The Bi_Nb defect in rock-salt niobium carbide [Fm3̄m, No. 225] (1 out of 16) was studied in WC, where its mean density of states in a window of roughly ±0.4 eV centred on E_F equals 0.336 states/eV per atom.

Within hybrid DFT (HSE06), the neutral Nbᵢ defect in trigonal TaNbN [P3̄m1, No. 164] (24-atom supercell, referenced to the pure elements) (remark: doubtful: it includes the strain energy of another functional's geometry) is found to have a defect formation energy of 9.16 eV.

Within DFT (r2SCAN), the (110) facet of orthorhombic CaY₂Se₄ [Imma, No. 74] (t_film = 5.8 Å) is found to have a specific surface energy of 0.42 J m⁻².

Within WC, tetragonal silver zinc phosphate [I4̄, No. 82] is found to have an incompressibility of 85 GPa.

Within SevenNet-l3i5 (machine-learned potential), monoclinic Ga₄AlN₂AsP₂ [Pm, No. 6] is found to have an incompressibility of 88 GPa.

Within hybrid DFT (HSE06), the (110) facet of tetragonal SrZrPd₂ [P4/mmm, No. 123] (t_film = 7.2 Å) (remark: doubtful: it includes the strain energy of another functional's geometry) is found to have a specific surface energy of 0.82 J m⁻².

Within DFT (r2SCAN), the La_Y defect (14-fold site) in tetragonal Y₄RuPt₃ [P4/mmm, No. 123] (1 out of 16) is found to have a substitution energy of 0.52 eV.

The (010) facet of orthorhombic Pb₄CdS₅ [Immm, No. 71] (t_film = 11.7 Å) was studied in HSE12s, where its electron affinity (EA) equals 2.99 eV.

Within vdW-DF2, orthorhombic Y₃ScGe₈ [C222, No. 21] is found to have a mean density of states in a window of roughly ±0.4 eV centred on E_F of 0.393 states/eV per atom.

In2Ti2O7 [C2/m] was studied in DFT (PBEsol), where its Debye temperature Θ_D from the average sound velocity equals 417.2 K.

tetragonal CaAu₂GaGe [P4/nmm, No. 129] was studied in r2SCAN+SOC, where its atomic volume equals 20.1 A^3/atom.

Within optB88-vdW, orthorhombic Au₃Cu₄ [Fmmm, No. 69] is found to have a mean density of states in a window of roughly ±0.4 eV centred on E_F of 0.274 states/eV per atom.

Within DFT (r2SCAN), the neutral V_Ge defect (site 2 of 5) in monoclinic ordered Sn₀.₃₇₅Ge₀.₆₂₅ [Cm, No. 8] (simulation box of 32 atoms) is found to have a mean density of states in a window of roughly ±0.4 eV centred on E_F of 0.171 states/eV per atom.

Within hybrid DFT (HSE06), orthorhombic HfTi₅CuTe₂ [Amm2, No. 38] is found to have a mean density of states in a window of roughly ±0.4 eV centred on E_F of 0.436 states/eV per atom and an enthalpy of mixing ΔH_mix from the P6̄2m end members Hf₆CuTe₂ and Ti₆CuTe₂ of 25.54 meV per atom.

hexagonal Ba₃Sr₂Sb₃ [P6₃/mcm, No. 193] was studied in hybrid DFT (HSE06), where its mean density of states in a window of roughly ±0.4 eV centred on E_F equals 0.319 states/eV per atom.

monoclinic Sr₅Ca₂ [C2/m, No. 12] was studied in DFT (PBEsol) (remark: without LO-TO splitting), where its top zone-centre optical mode equals 123 cm-1.

The Ag_Mg defect in rhombohedral Mg₂Ti₃AlS₈ [R3̄m, No. 166] (1 out of 4) was studied in DFT (PBEsol), where its substitution energy equals 1.81 eV.

The (010) facet of monoclinic GaAl₂P₂Sb [Cm, No. 8] (t_film = 8.0 Å) was studied in DFT (PBEsol), where its specific surface energy equals 0.74 J m⁻².

Within rMS-RPBEl, monoclinic MoW₂Al₃O₁₂ [C2/m, No. 12] (remark: doubtful: it includes the strain energy of another functional's geometry) is found to have a ΔE_f of -2.22 eV/atom.

Within DFT (r2SCAN), the Cl_O defect (site 2 of 2) in monoclinic rhenium dioxide trifluoride [P2₁/c, No. 14] (1 out of 16) (remark: doubtful: the result may have an error that comes from the set-up or the analysis) is found to have a maximum local spin moment of 0.415 μ_B.

The (001) surface of InHBr [C2/m] (17.9 Å film) was studied in PET-OMAD-S (machine-learned potential), where its specific surface energy equals 0.12 J m⁻².

Ir substituting for Co (next to 10 Co and 2 Hf) in HfCo8 [I4/mmm] (1 in 24) was studied in BEEF-vdW (remark: doubtful: it includes the strain energy of another functional's geometry), where its substitution energy equals -0.27 eV.

Within LC-ωPBE, the neutral V_O defect (3-fold site) in orthorhombic NaH₃O₂ [Pbca, No. 61] (simulation box of 48 atoms) is found to have a theoretical largest E_g near the Fermi energy of 11.50 eV and a theoretical HOMO-LUMO gap of 11.50 eV.

Within DFT (PBEsol), the Mn_Rh defect in fcc rhodium (1 out of 27) is found to have a substitution energy of -0.51 eV.